compound	symmetry	system	functional	typical distance from Zr to the nearest Zr [Å]	typical distance from Zr to the nearest W [Å]	typical distance from W to the nearest W [Å]
cubic W	Im-3m	zirconium atoms randomly occupying tungsten lattice sites, concentration of 6.0 per 100 host sites	PBEsol	3.26	2.75	2.69